Simulation summary

perovskite CaTiO3 with 1 Y for Ti and 1 interstitial H in 8 formula units, lowest arrangement found, stress-free, space group P1, pseudocubic axes a ≤ b ≤ c
functional: PBEsol on r²SCAN+rVV10 geometries
remark: not checked against measurements
mean Born effective charge of H along a: 0.82 e
mean Born effective charge of H along b: 0.93 e
mean Born effective charge of H along c: 0.29 e

perovskite SrHfO3 with 1 Y for Hf and 1 interstitial H in 8 formula units, lowest arrangement found, stress-free, space group P1, pseudocubic axes a ≤ b ≤ c
functional: PBEsol on r²SCAN+rVV10 geometries
remark: not checked against measurements
mean Born effective charge of H along a: 1.31 e
mean Born effective charge of H along b: 0.34 e
mean Born effective charge of H along c: 0.28 e